5-layer stack of WS2 in AbA BcB CaC AcA CbC stacking, stacking order: bottom → top, anions: uppercase by optB86b-vdW (remark: not checked against measurements) -> average electrostatic potential at the atoms of layer 2 relative to those of layer 1 (layers numbered from the bottom) -49.6 mV, average electrostatic potential at the atoms of layer 3 relative to those of layer 2 (layers numbered from the bottom) -57.6 mV, average electrostatic potential at the atoms of layer 4 relative to those of layer 3 (layers numbered from the bottom) -0.7 mV, average electrostatic potential at the atoms of layer 5 relative to those of layer 4 (layers numbered from the bottom) -63.7 mV
5-layer stack of BN in Ab Ca Ac Ca Ac stacking, stacking order: bottom → top, anions: uppercase by rev-vdW-DF2 with spin-orbit coupling (remark: not checked against measurements) -> average electrostatic potential at the atoms of layer 2 relative to those of layer 1 (layers numbered from the bottom) -105.1 mV, average electrostatic potential at the atoms of layer 3 relative to those of layer 2 (layers numbered from the bottom) -0.7 mV, average electrostatic potential at the atoms of layer 4 relative to those of layer 3 (layers numbered from the bottom) -1.5 mV, average electrostatic potential at the atoms of layer 5 relative to those of layer 4 (layers numbered from the bottom) -28.7 mV
a 5-layer stack of WSe2 in AbA BcB CaC AbA BcB stacking, sites lettered from the bottom, anions in capitals by optB86b-vdW (remark: not checked against measurements) -> average electrostatic potential at the atoms of layer 2 relative to those of layer 1 (layers numbered from the bottom) -41.1 mV, average electrostatic potential at the atoms of layer 3 relative to those of layer 2 (layers numbered from the bottom) -50.8 mV, average electrostatic potential at the atoms of layer 4 relative to those of layer 3 (layers numbered from the bottom) -51.1 mV, average electrostatic potential at the atoms of layer 5 relative to those of layer 4 (layers numbered from the bottom) -58.6 mV
5-layer stack of MoS2 in AbA BcB CaC AcA CbC stacking, stacking order: bottom → top, anions: uppercase by LDA (remark: not checked against measurements) -> average electrostatic potential at the atoms of layer 2 relative to those of layer 1 (layers numbered from the bottom) -68.4 mV, average electrostatic potential at the atoms of layer 3 relative to those of layer 2 (layers numbered from the bottom) -83.5 mV, average electrostatic potential at the atoms of layer 4 relative to those of layer 3 (layers numbered from the bottom) -1.9 mV, average electrostatic potential at the atoms of layer 5 relative to those of layer 4 (layers numbered from the bottom) -93.8 mV
a stack of α-In2Se3-type In2S3 (fourfold side down), α-In2Se3-type In2S3 (fourfold side up) and α-In2Se3-type In2S3 (fourfold side down) (bottom to top) in AbBcA BaCcB CaAbC stacking, sites lettered from the bottom, anions in capitals by rev-vdW-DF2 (remark: not checked against measurements) -> average electrostatic potential at the atoms of layer 2 relative to those of layer 1 (layers numbered from the bottom) 16.5 mV, average electrostatic potential at the atoms of layer 3 relative to those of layer 2 (layers numbered from the bottom) -4.8 mV
stack of α-In2Se3 (fourfold side up), α-In2Se3 (fourfold side down) and α-In2Se3 (fourfold side down) (bottom to top) in AcBbA BcCaB CaAbC stacking, stacking order: bottom → top, anions: uppercase by r2SCAN+rVV10 (remark: not checked against measurements; rough, as the gap is nearly or fully closed) -> average electrostatic potential at the atoms of layer 2 relative to those of layer 1 (layers numbered from the bottom) 148.1 mV, 2D electron density gained by layer 2 from layer 1 beneath it -2.61 ×10¹² cm⁻², average electrostatic potential at the atoms of layer 3 relative to those of layer 2 (layers numbered from the bottom) -1022.6 mV, 2D electron density gained by layer 3 from layer 2 beneath it -7.97 ×10¹² cm⁻²
4L MoSe2 (AbA-CaC-BcB-CbC), stacking order: bottom → top, anions: uppercase by rev-vdW-DF2 (remark: not checked against measurements) -> average electrostatic potential at the atoms of layer 2 relative to those of layer 1 (layers numbered from the bottom) 63.6 mV, average electrostatic potential at the atoms of layer 3 relative to those of layer 2 (layers numbered from the bottom) 53.3 mV, average electrostatic potential at the atoms of layer 4 relative to those of layer 3 (layers numbered from the bottom) -9.2 mV
a 5-layer stack of InSe in AbbA BccB AbbA BccB AbbA stacking, sites lettered from the bottom, anions in capitals by r2SCAN+rVV10 (remark: not checked against measurements) -> average electrostatic potential at the atoms of layer 2 relative to those of layer 1 (layers numbered from the bottom) 12.1 mV, 2D electron density gained by layer 2 from layer 1 beneath it 0.22 ×10¹² cm⁻², average electrostatic potential at the atoms of layer 3 relative to those of layer 2 (layers numbered from the bottom) 3.8 mV, 2D electron density gained by layer 3 from layer 2 beneath it -0.37 ×10¹² cm⁻², average electrostatic potential at the atoms of layer 4 relative to those of layer 3 (layers numbered from the bottom) -3.8 mV, 2D electron density gained by layer 4 from layer 3 beneath it 0.37 ×10¹² cm⁻²
3L GaSe (AbbA BccB CaaC), stacking order: bottom → top, anions: uppercase by rev-vdW-DF2 with spin-orbit coupling (remark: not checked against measurements) -> average electrostatic potential at the atoms of layer 2 relative to those of layer 1 (layers numbered from the bottom) -14.1 mV, average electrostatic potential at the atoms of layer 3 relative to those of layer 2 (layers numbered from the bottom) -34.9 mV
a 5-layer stack of H-MoTe2 in AbA BcB CaC AbA BcB stacking, sites lettered from the bottom, anions in capitals by r2SCAN+rVV10 (remark: not checked against measurements) -> average electrostatic potential at the atoms of layer 2 relative to those of layer 1 (layers numbered from the bottom) -45.1 mV, 2D electron density gained by layer 2 from layer 1 beneath it 1.45 ×10¹² cm⁻², average electrostatic potential at the atoms of layer 3 relative to those of layer 2 (layers numbered from the bottom) -53.4 mV, 2D electron density gained by layer 3 from layer 2 beneath it 1.58 ×10¹² cm⁻², average electrostatic potential at the atoms of layer 4 relative to those of layer 3 (layers numbered from the bottom) -53.8 mV, 2D electron density gained by layer 4 from layer 3 beneath it 1.58 ×10¹² cm⁻²